{"formula": "InGaZnO4 in the amorphous phase", "case": "O atom (neighbours Zn at 1.88 Å (which has 4 O), Zn at 2.02 Å (4 O), Zn at 2.02 Å (4 O), In at 2.30 Å (4 O); 2.54 Å from the defect) at an O vacancy holding two H (charge 0; as two H on metals; the missing O was bonded to 2 In, 1 Ga and 1 Zn; nearest metals In at 2.1 Å, Zn at 2.2 Å, Ga at 2.3 Å, In at 2.6 Å and Zn at 3.0 Å)", "xc": "LAK ΔSCF on r2SCAN geometries", "remark": "not checked against measurements; a learned potential made the glass", "core-level O 1s binding-energy shift (relative to its element's mean in the defect-free film) [eV]": -0.79}